Calculations on FeAl (Pm-3m) (in shear on (112) along [-1-11], other stresses relaxed) with RPBE (remark: the same calculation in r2SCAN missed its lab check; in r2SCAN an instability sets in before the peak) yield an ideal shear strength (first peak of the true stress) of 11.4 GPa.
With DFT-r2SCAN, we obtain for Mo5Si3 (I4/mcm) (W5Si3-type structure, in shear on (110) along [001], other stresses relaxed) (remark: this method missed its lab check) an ideal shear strength (first peak of the true stress) of 17.6 GPa and a ratio of the ideal strength to the shear modulus of 0.154.
Calculations on RuSi (Pm-3m) (in shear on (112) along [-1-11], other stresses relaxed) with DFT-r2SCAN (remark: this method missed its lab check; in r2SCAN an instability sets in before the peak) yield an ideal shear strength (first peak of the true stress) of 19.1 GPa and a ratio of the ideal strength to the shear modulus of 0.149.
With RPBE, we obtain for TiB2 (P6/mmm) (AlB2-type structure, in shear on (0001) along [2-1-10], other stresses relaxed) (remark: the same calculation in r2SCAN missed its lab check) an ideal shear strength (first peak of the true stress) of 42.8 GPa.
Calculations on MoS2 (P63/mmc) (2H polytype, in shear on (0001) along [1-100], other stresses relaxed) with rev-vdW-DF2 (remark: the same calculation in r2SCAN+rVV10 missed its lab check) yield an ideal shear strength (first peak of the true stress) of 0.59 GPa.
With RPBE, we obtain for Si3N4 (P31c) (α-Si3N4-type structure, in shear on (11-20) along [0001], other stresses relaxed) (remark: the same calculation in r2SCAN missed its lab check; the indices depend on the axes' setting, which may be turned 180° about c from the usual one) an ideal shear strength (first peak of the true stress) of 28.8 GPa.
With RPBE, we obtain for Ag3Sn (Pmmn) (D0a structure, axes b < c < a, in shear on (001) along [010], other stresses relaxed) (remark: the same calculation in r2SCAN missed its lab check) an ideal shear strength (first peak of the true stress) of 1.86 GPa.
Calculations on an ordered alloy formed by replacing 1 out of every 16 Ge atoms with As in Ge (Fd-3m) (neutral Ge15As cell of symmetry F-43m, in shear on (111) along [11-2], other stresses relaxed) with DFT-PBEsol (remark: not checked against measurements; earlier instabilities weren't tested) yield an ideal shear strength (first peak of the true stress) of 3.96 GPa, an engineering shear strain at the peak stress of 28 % and a change in the ideal shear strength from the pure host's of -16.4 %.